DFT results

According to revPBE, the (0 1 0) facet of tantalum pentoxide in Cmmm (13.0 Å thin film) has an E<sub>vac</sub> − E<sub>CBM</sub> of 4.41 eV. When Ta2O5 (phase not stated) is measured, the electron affinity is 3.3 eV.